Calculated properties

[r²SCAN] Cl diffusion along the coincidence interface of Cu(111) with Ta-terminated rock-salt TaN(111), coincidence-site match of 13:9 surface cells, θ = 13.9°, TaN strain -2.3%, -2.3% (remark: this method missed its lab check; an idealized interface): E_m of the substitutional Cl–Cu vacancy pair along [1̄01] = 2.01 eV, E_m of the substitutional Cl–Cu vacancy pair along [12̄1] = 2.01 eV
[r²SCAN] Cl grain boundary diffusion along the Σ9 (114)[11̄0] symmetric tilt boundary in fcc Cu (remark: this method missed its lab check): E_m of the substitutional Cl–Cu vacancy pair along [11̄0] = 0.81 eV, E_m of the substitutional Cl–Cu vacancy pair along [221̄] = 1.19 eV, barrier to chlorine migration by an interstitial or interstitialcy mechanism along [11̄0] = 0.77 eV